Simulation summary

Task: estimate the r2SCAN+rVV10 result for Cu4AgZn4Ga [P4/m].
Answer: incompressibility 132 GPa

Q: What does r2SCAN+rVV10 give for GeSbSe4 [C2/m]?
A: The enthalpy of formation is -0.14 eV/atom.

Task: estimate the DFT-PBEsol result for MnP-type VAs.
Answer: D_calc 7.11 g cm⁻³, formation energy ΔE_cp relative to the most competing phases -7 meV per atom and DOS at the Fermi level 0.46 per eV per atom
When it is measured, the density is 6.28 g/cm³.

Q: What does DFT-r2SCAN give for Sr4CoPd3 [Amm2]?
A: The D_calc is 5.45 g cm⁻³, the formation energy ΔE_cp relative to the most competing phases is 131 meV per atom, the cohesive energy per atom is 3.38 eV/atom and the DOS at the Fermi level is 0.34 per eV per atom.

Task: estimate the r2SCAN+rVV10 result for YBiCo2Se5 [P21/m].
Answer: maximum atomic magnetic moment μ_max 2.34 μB, μ_0M_s 0.00 T and energy of the lowest non-ferromagnetic order relative to the ferromagnetic state -79 meV per magnetic atom

Task: estimate the r2SCAN+U result for Ni2O3 [Fdd2].
Answer: magnetization M 0.40 Bohr magnetons per atom

Task: estimate the DFT-r2SCAN result for GaHf2O4 [P1].
Answer: enthalpy of formation -3.17 eV/atom

Q: What does r2SCAN+rVV10 give for Pb3ZrO5 [Pca21]?
A: The D_calc is 8.54 g cm⁻³, the formation energy ΔE_cp relative to the most competing phases is 33 meV per atom and the cohesive energy per atom is 5.36 eV/atom.

Task: estimate the DFT-HSE06 result for Th5Pt4Cd [Pmmm].
Answer: calculated bandgap 0.00 eV

Q: What does DFT-r2SCAN give for ordered Ge0.25Si0.75O2 [Cc]?
A: The average volume per atom is 11.8 Å³/atom.

Q: What does DFT-r2SCAN give for the (010) surface of Ba3Nb16O23 [Cmmm]?
A: The γ_surf is 0.83 J m-2.

Task: estimate the r2SCAN+rVV10 result for TaO2(NO3) [P-421m].
Answer: D_calc 4.60 g cm⁻³, formation energy ΔE_cp relative to the most competing phases 26 meV per atom and cohesive energy per atom 5.56 eV/atom

Task: estimate the DFT-r2SCAN result for NaCoTaS3 [P3m1].
Answer: maximum atomic magnetic moment μ_max 2.06 μB, μ_0M_s 0.00 T and energy of the lowest non-ferromagnetic order relative to the ferromagnetic state -150 meV per magnetic atom

Task: estimate the DFT-r2SCAN result for CsMnIrH6 [P6322].
Answer: average volume per atom 14.3 Å³/atom

Q: What does DFT-r2SCAN give for Sr3V2MoGe3 [Pmma]?
A: The average volume per atom is 23.6 Å³/atom.

Q: What does DFT-r2SCAN give for ordered Hf0.5Zr1.5C [Amm2]?
A: The D_calc is 7.76 g cm⁻³, the formation energy ΔE_cp relative to the most competing phases is 75 meV per atom, the cohesive energy per atom is 7.12 eV/atom and the DOS at the Fermi level is 0.61 per eV per atom.